First-principles data

| Crystal | Symmetry | Functional | Result | experiment |
|---|---|---|---|---|
| cubic KO3Ta | - | r2SCAN+rVV10 | bulk modulus 214 GPa | bulk modulus 230 GPa |
| cesium calcium mercury fluoride (Cs2CaHgF6) | Fm-3m | r2SCAN+rVV10 | density 5.57 g/cm³; energy above competing phases 2 meV/atom; cohesive energy 4.00 eV/atom | - |